First-principles data

[r²SCAN] N adatom on bcc Mo(111), one per surface cell, slab cell with in-plane area A = 155 Å^2 (remark: not checked against measurements): share of surface-reflected electrons that conserve k∥ = 0.75, R_inter (fraction of electrons reflected into another band) = 0.46
[r²SCAN] clean, flat fcc Al(111) surface, slab cell with in-plane area A = 111 Å^2 (remark: not checked against measurements): share of surface-reflected electrons that conserve k∥ = 1, R_inter (fraction of electrons reflected into another band) = 0.03
[r²SCAN] F adatom on bcc W(100), one per surface cell, slab cell with in-plane area A = 161 Å^2 (remark: not checked against measurements; the bare face reconstructs in this cell): share of surface-reflected electrons that conserve k∥ = 0.77, R_inter (fraction of electrons reflected into another band) = 0.32
[r²SCAN] I4/mmm Pt2Si(112) with one adsorbed Cl atom per cell, slab cell with in-plane area A = 137 Å^2 (remark: not checked against measurements): share of surface-reflected electrons that conserve k∥ = 0.70, R_inter (fraction of electrons reflected into another band) = 0.35
[r²SCAN] bcc Mo(211) under a thin melt-quenched Ta layer, layer loading 25 atoms per square nanometre, mean of 2 model structures, 146 Å² cell in plane (remark: not checked against measurements; a learned potential made the layer; so thin a layer can crystallize, which makes the result depend on the cell): share of surface-reflected electrons that conserve k∥ = 0.43, R_inter (fraction of electrons reflected into another band) = 0.38
[r²SCAN] MnP-type NiSi(010) with 7.9 F atoms per nm², deposited at random and annealed, mean of 2 samples, 114 Å² surface cell (remark: not checked against measurements): share of surface-reflected electrons that conserve k∥ = 0.51, R_inter (fraction of electrons reflected into another band) = 0.53
[r²SCAN] C54 TiSi2(001) under a thin melt-quenched SiOCH layer, layer of 53 atoms per nm², mean of 2 samples, 157 Å² surface cell, with a the shortest axis and c the longest (remark: not checked against measurements; a learned potential made the layer; the bare face reconstructs in this cell): share of surface-reflected electrons that conserve k∥ = 0.31, R_inter (fraction of electrons reflected into another band) = 0.55
[r²SCAN] Ti-adsorbed fcc Ir(100), 1 Ti atom per simulation cell, slab cell with in-plane area A = 118 Å^2 (remark: not checked against measurements): share of surface-reflected electrons that conserve k∥ = 0.75, R_inter (fraction of electrons reflected into another band) = 0.26